{"compound": "Mo-doped Σ3 (112)[11̄0] symmetric tilt grain boundary of fcc Cu", "system": "1 solute atom per 0.63 nm²", "method": "r2SCAN", "remark": "this method missed its lab check", "segregation energy at the most stable site, relative to a substitutional site in bulk Cu (negative = favorable segregation) [eV]": -0.22}
{"compound": "uncovered (111) face of In₂O₃ in its bixbyite form", "system": "C atom (bonded to 2 H, N and C; C-N 1.48 Å, C-C 1.52 Å) of intact adsorbed Hf(NEtMe)4, 0.56 nm⁻² coverage", "method": "r2SCAN on r2SCAN+rVV10 geometries", "ground-state partial charge on C from Bader analysis [e]": 0.24, "net Bader charge of the core-ionized carbon atom, core-hole charge included [e]": -0.82, "extra electrons in the adsorbate's Bader volumes with the core hole relative to the ground state (overestimate of charge transfer)": 0.17}